Computed values

When the neutral tin vacancy (V_Sn) in SnLa2I2 in No. 164 (35 atoms per supercell, pure elements as reference) is calculated with DFT (LDA) (remark: doubtful: it includes the strain energy of another functional's geometry), the defect formation energy is 2.8 eV.
When the neutral carbon vacancy (V_C) (next to 3 Ti and 3 Zr) in Ti2WZr2C5 in No. 160 (40 atoms per supercell, pure elements as reference) is calculated with BEEF-vdW (remark: doubtful: it includes the strain energy of another functional's geometry), the defect formation energy is 1.2 eV.
When the neutral phosphorus vacancy (V_P) (site 4 of 4) in AlGa2P2As in No. 1 (24 atoms per supercell, pure elements as reference) is calculated with r2SCAN-L, the defect formation energy is 3.5 eV.
When a neutral As vacancy (site 2 of 3) in Ga3AlNAs3 in Pmm2 (32-atom cell, from the pure elements) is calculated with mBEEF (remark: doubtful: it includes the strain energy of another functional's geometry), the defect formation energy is 2.6 eV.
We ran MACE-MPA-0+D3(BJ) (machine-learned potential) on the neutral antimony vacancy (V_Sb) (site 1 of 4) in In4CdSb4Se in No. 8 (30 atoms per supercell, pure elements as reference) and found that its defect formation energy is 1.4 eV.
We ran r2SCAN+D3(BJ)-ATM on the neutral gallium vacancy (V_Ga) in ordered In0.75Ga0.25Sb in No. 121 (40 atoms per supercell, pure elements as reference) (remark: doubtful) and found that its defect formation energy is 2.4 eV.
We ran r2SCAN+D4 on a neutral O vacancy (next to 2 Ga) in BiGaO3 in P21/c (40-atom cell, from the pure elements) (remark: doubtful: it includes the strain energy of another functional's geometry) and found that its defect formation energy is 4.5 eV.
When a neutral gallium-on-silver antisite defect (Ga_Ag) in GaAg2Mg6 in No. 164 (36 atoms per supercell, pure elements as reference) is calculated with DFT-r2SCAN, the defect formation energy is 0.2 eV.
When the neutral mercury vacancy (V_Hg) (site 4 of 4) in ordered Mg0.125Hg0.5Zn0.375S in No. 156 (48 atoms per supercell, pure elements as reference) is calculated with SCAN+rVV10 (remark: doubtful: it includes the strain energy of another functional's geometry), the defect formation energy is 2.6 eV.
We ran MACE-MPA-0 (machine-learned potential) on a neutral boron self-interstitial (B_i) in AlB2-type HfB2 in No. 191 (24-atom simulation cell, Hf-rich chemical potentials) and found that its defect formation energy is 6.9 eV.
When the neutral hafnium vacancy (V_Hf) (site 4 of 4) in ordered Hf0.875Zr0.125N in No. 2 (32 atoms per supercell, pure elements as reference) is calculated with PET-OMAD-S (machine-learned potential), the defect formation energy is 2.3 eV.
We ran r2SCAN+D3(BJ)-ATM on the neutral oxygen interstitial (O_i) in SnZnCdSe4 in No. 82 (35 atoms per supercell, pure elements as reference) and found that its defect formation energy is -0.2 eV.
When the neutral arsenic vacancy (V_As) in TiBaAs2O8 in No. 147 (36 atoms per supercell, pure elements as reference) is calculated with DFT-r2SCAN, the defect formation energy is 7.8 eV.
We ran DFT-r2SCAN on a neutral indium-on-arsenic antisite defect (In_As) (site 1 of 5) in Ga2In2BAs5 in No. 8 (50 atoms per supercell, pure elements as reference) and found that its defect formation energy is 1.6 eV.
When a neutral Nb vacancy (site 2 of 4) in Nb6WIr in Amm2 (32-atom cell, from the pure elements) is calculated with DFT-HSE06 (remark: doubtful: it includes the strain energy of another functional's geometry), the defect formation energy is 2.7 eV.
We ran DFT-HSE06 on a neutral N interstitial in CaFe4Al8 in C2/m (26-atom cell, from the pure elements) (remark: doubtful: it includes the strain energy of another functional's geometry) and found that its defect formation energy is -0.5 eV.